GGA-PBEsol predicts that YScIn6 [P4/mmm] has an energy of formation of -0.43 eV per atom.
rev-vdW-DF2 predicts that CoAlCl6 [C2/m] has an energy of formation of -1.26 eV per atom.
WC gives Y2CoTiO6 [R-3] (remark: doubtful: it includes the strain energy of another functional's geometry) an energy of formation of -2.98 eV per atom.
BEEF-vdW gives Ba2Ni2Al [Immm] an energy of formation of -0.17 eV per atom.
PET-OMAD-S (machine-learned potential) gives RbSbSeTe [R3m] an energy of formation of -0.58 eV per atom.
GGA-PBEsol predicts that CuVF6 [R-3] has an energy of formation of -2.38 eV per atom.
GGA-PBEsol predicts that PrAg2In [Fm-3m] (remark: not the ground state) has an energy of formation of -0.29 eV per atom.
BEEF-vdW predicts that P9Se4S2 [P-1] (remark: doubtful: it includes the strain energy of another functional's geometry) has an energy of formation of 0.06 eV per atom.
LAK gives Mo2C [P-31m] (remark: doubtful: it includes the strain energy of another functional's geometry) an energy of formation of -0.10 eV per atom. When Mo2C (β, hexagonal, P63/mmc) is measured, the formation enthalpy is -46 kJ/mol, or -0.159 eV/atom (298 K).
PET-MAD-S 1.6 (machine-learned potential) gives LaZnSb [P6_3/mmc] (remark: doubtful: it relaxed to a cell whose proportions differ from the given one's by over 8%) an energy of formation of -0.86 eV per atom.
GGA-PBEsol gives NbCu3 [Fm-3m] an energy of formation of 0.09 eV per atom.
BEEF-vdW predicts that Co2InGe [Fm-3m] has an energy of formation of 0.13 eV per atom.
rVV10 gives HfTaS2Te2 [P3m1] an energy of formation of -0.91 eV per atom.
PET-MAD-S 1.6 (machine-learned potential) gives Nb2W2CN2 [C2] (C2 ordered phase) an energy of formation of -0.52 eV per atom.
HSE gives Hf2TaW6 [C2/m] an energy of formation of 0.09 eV per atom.
GGA-PBEsol gives Cs2TeCl4Br2 [I4/mmm] an energy of formation of -1.34 eV per atom.
r²SCAN predicts that CaPdSn [P21/c] has an energy of formation of -0.78 eV per atom.
GGA-PBEsol predicts that LaSc6GaN8 [C2/m] has an energy of formation of -1.64 eV per atom.
GGA-PBEsol predicts that NiPtPdCu [F-43m] has an energy of formation of -0.03 eV per atom.
GGA-PBEsol predicts that Hf8Ru3Zn [P4/mmm] has an energy of formation of -0.39 eV per atom.
SOGGA predicts that PbSn2ZnS4 [P4mm] has an energy of formation of -0.42 eV per atom.
LAK predicts that Y3AuZn2Al3 [P-62m] (remark: doubtful: it includes the strain energy of another functional's geometry) has an energy of formation of -0.60 eV per atom.
GGA-PBEsol gives Sc5Pt4In [P4/mmm] an energy of formation of -1.06 eV per atom.
LDA gives FeCo9Pd2 [P3m1] (remark: doubtful: it includes the strain energy of another functional's geometry) an energy of formation of 0.10 eV per atom.
r2SCAN+D3(BJ) gives Ti2VS2Se4 [P3m1] an energy of formation of -1.09 eV per atom.
MACE-MPA-0 (machine-learned potential) gives Pb3O2Br2 [C2/m] an energy of formation of -1.11 eV per atom. Experimentally, Pb3O2Br2 (Pnma) has a formation enthalpy of -738.06 kJ/mol.
HSE gives LaPdAs [P-6m2] an energy of formation of -1.50 eV per atom.
HSE predicts that MoIrRh3Ni3 [P-4m2] has an energy of formation of 0.07 eV per atom.
r²SCAN predicts that Co2Ge [P-62m] has an energy of formation of 0.05 eV per atom.
rVV10 predicts that NiSbSe4 [C2/m] has an energy of formation of -0.14 eV per atom.
LDA predicts that In3AlN3As [Pm] has an energy of formation of -0.36 eV per atom.
rVV10 gives Ti2SiPTe2 [P-4m2] an energy of formation of -0.62 eV per atom.